Computed values

Na$_2$YbMoO$_4$(PO$_4$) [Ibca, orthorhombic] / r²SCAN / absolute value of the spin moment μ$_S$ at the Yb site (SOC included) 0.88 μB / total spin moment (SOC included) 0.92 μB per formula unit
MgSn$_3$ [I4/mmm, tetragonal] / r²SCAN / L* (CIELAB colour) 94 / a* value -1 / CIELAB b* (+ yellow, − blue) 0.00 / C* value in CIELAB color space 1
PdPt$_2$Sn$_6$ [P$\bar{3}$m1, trigonal] / r²SCAN / 5p-projected electron count per Sn site in the occupied bands 2.5 / occupied Sn 5p band centre relative to E$_F$ -3.95 eV
CaAu$_4$As [F$\bar{4}$3m, cubic] / r²SCAN / formation energy -0.33 eV atom⁻¹
LaCoSn$_3$ [I4mm, tetragonal] / r²SCAN / unscreened Drude plasma frequency ħω_p 3.04 eV / lowest unscreened intraband plasma energy over electric-field directions 2.97 eV / lowest bulk plasmon energy 13.68 eV / Q$_{LSP}$ (−ε′/ε″) at 633 nm 0.06 / absorptance averaged over the solar spectrum in the opaque limit 43 % / visible transmittance T$_{vis}$ at a film thickness of 10 nm 22 %
TiAu$_4$Zn$_3$ [P4/mmm, tetragonal] / r²SCAN / shear modulus 23.2 GPa / Young's modulus E 65.8 GPa / Poisson's coefficient ν 0.42 / theoretical density 13.4 g/cm³ / modulus of hydrostatic compression 138 GPa / Ranganathan–Ostoja-Starzewski anisotropy index 11
Ti$_5$AlSb$_2$ [I4/mcm, tetragonal] / r²SCAN / plasma energy ħω_p 2.42 eV / RMS Fermi velocity 2.47 ×10⁵ m/s / ρλ 22.4 ×10⁻¹⁶ Ω m² / smallest intraband plasma frequency 1.75 eV / largest intraband plasma frequency 3.38 eV / product of resistivity and electron mean free path along the most favourable axis 12.6 ×10⁻¹⁶ Ω m²
TlBiW$_2$O$_8$ [C2/c, monoclinic] / r²SCAN / effective mass of holes in the b direction 0.97 m_e / hole band mass in a direction inclined at 4° to [001] 1.1 m_e / effective mass of holes at 4° to the bc-plane normal 7.2 m_e